{"formula": "RbNaMgF4", "sg": "P4/mmm", "xc": "HSE06@PBE", "calculated smallest direct gap [eV]": 7.316}
{"formula": "GaN", "case": "(0001) in-plane biaxial strain of +1.5%", "xc": "PBE", "calculated smallest direct gap [eV]": 1.540, "expt.": "unstrained GaN (P63mc): band gap = 3.39 eV (300 K)"}